First-principles data

[LDA on r²SCAN+rVV10 geometries] unsupported 6-cation-layer (100) slab cleaved from ferroelectric o-ZrO2 (Pca21), 1×2 surface supercell, polar axis c, bare, 1 Hf on the Zr sublattice per 51 Å² cell, dopants in the outermost cation layer (remark: not checked against measurements; the doped film is only metastable): solution energy (taking up monoclinic HfO2 and giving off monoclinic ZrO2) = 0.110 eV per Hf, change on doping in the vacuum-level step (face near the dopants minus far face) = 0.04 eV